First-principles data

crystal	space group	system	theory	remark	defect formation energy [eV]
monoclinic Pb4 S5 Sn1	C2/m, monoclinic	neutral vacant Pb site (site 1 of 2), 30-atom simulation cell, with respect to the elemental phases	r2SCAN+rVV10	-	1.49
trigonal Pt1 Se8 Sn1 Zr2	P3m1, trigonal	neutral native Se interstitial, 36-atom simulation cell, with respect to the elemental phases	rVV10	-	1.44
orthorhombic Cd2 F5 K1	Immm, orthorhombic	neutral vacant Cd site, 32-atom simulation cell, with respect to the elemental phases	PBEsol	-	7.31
triclinic As2 Ga7 In1 Sb6	P1, triclinic	neutral vacant Ga site (site 6 of 7), 32-atom simulation cell, with respect to the elemental phases	MS-PBEl	doubtful: it includes the strain energy of another functional's geometry	2.34
tetragonal La5 Zn3	P4/mmm, tetragonal	neutral H at an interstitial site, 32-atom cell, Zn-rich growth conditions	PBEsol	-	-0.84
hexagonal hafnium nitride (HfN)	P63/mmc, hexagonal	neutral vacant Hf site, 36-atom cell, Hf-rich growth conditions	PET-MAD-S 1.6 (machine-learned potential)	-	3.37
monoclinic As1 Ga7 P4 Sb2	Cm, monoclinic	neutral Li at an interstitial site, 28-atom simulation cell, with respect to the elemental phases	HSE06	doubtful: it includes the strain energy of another functional's geometry	0.78
triclinic Cd1 Pb3 Sn3 Te7	P1, triclinic	neutral vacant Te site (site 7 of 7), 28-atom simulation cell, with respect to the elemental phases	HSE06	doubtful: it includes the strain energy of another functional's geometry	2.22
monoclinic Ir1 Ni4 Pd3 Si8	Cm, monoclinic	neutral vacant Pd site (next to 2 Ni, 2 Pd and 6 Si), 32-atom simulation cell, with respect to the elemental phases	PET-MAD-S 1.6 (machine-learned potential)	-	2.12
tetragonal Cr1 Mg6 Ni1 O8	P4/mmm, tetragonal	neutral vacant O site (next to 1 Cr, 4 Mg and 1 Ni), 32-atom simulation cell, with respect to the elemental phases	r2SCAN	-	5.91
Mg14ZrNi	P-6m2	neutral Mg vacancy (next to 10 Mg and 2 Zr), 32-atom cell, from the pure elements	optB88-vdW	doubtful: it includes the strain energy of another functional's geometry	1.26
tetragonal Ca1 Si3 Zn4	P4/mmm, tetragonal	neutral vacant Zn site, 32-atom simulation cell, with respect to the elemental phases	r2SCAN	-	0.42
cubic Al1 Mg1 Rh2	Fm-3m, cubic	neutral C at an interstitial site, 32-atom simulation cell, with respect to the elemental phases	LDA	doubtful: it includes the strain energy of another functional's geometry	2.46
orthorhombic Ag7 Au5	Pmm2, orthorhombic	neutral vacant Ag site (site 2 of 5), 36-atom cell, Ag-rich growth conditions	PET-OMAD-S (machine-learned potential)	-	0.99
SrRh6SbAs3	P-6m2	neutral Sb-on-Rh antisite (11-fold site), 33-atom cell, from the pure elements	r2SCAN+SOC	doubtful: it includes the strain energy of another functional's geometry	2.90
In5Ga3Te8	I4/mmm	neutral In vacancy (site 2 of 2), 32-atom cell, from the pure elements	LDA	doubtful: it includes the strain energy of another functional's geometry	1.03
monoclinic Mo1 Se7 Te1 W3	Pm, monoclinic	neutral Te-on-Se antisite (site 6 of 7), 24-atom simulation cell, with respect to the elemental phases	OFR2	doubtful: it includes the strain energy of another functional's geometry	0.79
rhombohedral Al1 Pd2 Sc4	R-3m, rhombohedral	neutral vacant Pd site, 28-atom simulation cell, with respect to the elemental phases	WC	doubtful: it includes the strain energy of another functional's geometry	2.87
HfSn2GeO8	Cm	neutral Hf interstitial, 36-atom cell, from the pure elements	PBEsol	-	-4.35
monoclinic Cd5 Se4 Te2 Zn1	Cm, monoclinic	neutral vacant Cd site (site 4 of 5), 36-atom simulation cell, with respect to the elemental phases	mBEEF	doubtful: it includes the strain energy of another functional's geometry	3.36
monoclinic Ag2 Sb1 Sn1 Te4	P2/m, monoclinic	neutral Te-on-Sb antisite, 32-atom simulation cell, with respect to the elemental phases	PET-MAD-S 1.6 (machine-learned potential)	-	0.60
rhombohedral Cr1 N5 Ti4	R-3m, rhombohedral	neutral vacant Ti site (site 1 of 2), 40-atom simulation cell, with respect to the elemental phases	r2SCAN	doubtful: it includes the strain energy of another functional's geometry	2.92
rhombohedral Al7 As6 Sb1	R3m, rhombohedral	neutral H at an interstitial site, 42-atom simulation cell, with respect to the elemental phases	MS1	doubtful: it includes the strain energy of another functional's geometry	1.62
Y2Sc3AlN6	Pm	neutral Y vacancy (site 1 of 2), 24-atom cell, from the pure elements	mBEEF	doubtful: it includes the strain energy of another functional's geometry	8.63
monoclinic Ge3 Si3 Ta2 W1	C2, monoclinic	neutral Si-on-Ge antisite (14-fold site), 27-atom simulation cell, with respect to the elemental phases	r2SCAN	-	-0.53
monoclinic C7 Nb2 Ta4 Ti1	Cm, monoclinic	neutral vacant Nb site (site 1 of 2), 42-atom simulation cell, with respect to the elemental phases	r2SCAN-L	doubtful: it includes the strain energy of another functional's geometry	3.36
MgY2Pd3Al4	P-4m2	neutral Al vacancy (site 1 of 3), 30-atom cell, from the pure elements	r2SCAN	-	1.89
monoclinic Hf2 S3 Se1	Pm, monoclinic	neutral native S interstitial, 24-atom simulation cell, with respect to the elemental phases	PET-MAD-S 1.6+D3(BJ) (machine-learned potential)	-	1.19
tetragonal Ag1 Al7 La2	P-4m2, tetragonal	neutral native La interstitial, 30-atom simulation cell, with respect to the elemental phases	PBEsol	-	3.47
PtCu2Al	P4/mmm	neutral Al-on-Pt antisite, 32-atom cell, from the pure elements	SevenNet-l3i5 (machine-learned potential)	-	1.29
tetragonal Pd1 Ru1 Si2 Y1	I-4m2, tetragonal	neutral Y-on-Ru antisite, 25-atom simulation cell, with respect to the elemental phases	LDA	doubtful: it includes the strain energy of another functional's geometry	0.88
hexagonal Al1 C2 Hf4 Se1	P-6m2, hexagonal	neutral vacant Se site, 32-atom simulation cell, with respect to the elemental phases	r2SCAN	-	3.68